Simulation summary

- ordered Ge₀.₅SiSn₀.₅C (Imm2): r2SCAN density of states N(E) averaged over approximately EF ± 0.2 eV 0.228 states/eV per atom
- Fe (Fm3̄m): r2SCAN (remark: doubtful) density of states N(E) averaged over approximately EF ± 0.2 eV 1.567 states/eV per atom, average electron speed at the Fermi level 3.830 10⁵ m/s, Voigt–Reuss–Hill shear modulus 190.1 GPa, polycrystalline Young's modulus (Hill) 475.7 GPa, second-order elastic constant C11 463.0 GPa, second-order elastic constant C12 246.4 GPa; vs measured: Fe (Im-3m): shear modulus 80.26 GPa (298 K); Fe (α, Im-3m): Young's modulus 200 GPa